Simulation summary

Formula, System, Theory, Remark, Result
InGaZnO4 in the amorphous phase, "Ga atom (bonded to 4 O; 3.71 Å from the defect) at an O vacancy holding two H (charge +2; as one H on metal and a hydroxyl; the missing O was bonded to 2 In, 1 Ga and 1 Zn; nearest metals Ga at 2.0 Å, In at 2.2 Å, Zn at 2.5 Å, In at 2.5 Å and Zn at 3.2 Å)", r²SCAN, such values missed their lab check; a learned potential made the glass, ⁷¹Ga quadrupole coupling constant (C_Q) -20.5 MHz; quadrupole asymmetry parameter η 0.62
α-cristobalite SiO2(101) with 4.9 Si-H per nm², "etch step (*O)3SiH + HCl(g) → (*O)2SiHCl + *OH (HCl breaking the Si-O back bond), 1.63 nm² cell", HSE06-D3(BJ)//r²SCAN+rVV10 with a ωB97M-V cluster correction, not checked against measurements, adsorption energy E_ads before reaction (negative = exothermic) -0.26 eV; ΔE (separated reactants → product) 0.70 eV
otherwise unpassivated Si(001)-(2×1), "reaction BCl* → B* + Cl* (decomposition of an adsorbed fragment; the group's Cl moves to a surface Si atom that is two bonds from its site) bridging the two atoms of one dimer (Si and Si), 2.36 nm² cell", transition-state theory on HSE06-D3(BJ)//r²SCAN+rVV10, r2SCAN+rVV10 missed its lab check on barriers, log10(k/s⁻¹) at 400 °C 3.2; log10(k/s⁻¹) at 600 °C 5.3; log10(k/s⁻¹) at 800 °C 6.6; log10(k/s⁻¹) at 1000 °C 7.5
a-HfO2 with a surface OH coverage of 6.7 per nm², "reaction [C5H7O2]* + Hf(OtBu)4 → OtBu* + [C5H7O2]Hf(OtBu)3* (Hf(OtBu)4 = tetrakis(tert-butoxo)hafnium) at a full inhibitor layer of acetylacetone (enol) (bound by Hacac + OH* → C5H7O2* + H2O; 3.3 per nm²), 1.19 nm² cell", ωB97M-V//r²SCAN+rVV10, not checked against measurements; a higher saddle may lie on the way; an unconfirmed saddle; one patch of a glass that a learned potential made, ETS − E(separated reactants) 2.09 eV
the reaction cyclo[CH2CH2CHCHCH]* → CpH* + H* on Ru(0001), -, r²SCAN+rVV10//rev-vdW-DF2, not checked against measurements, ΔE_rxn (species adsorbed separately) -0.55 eV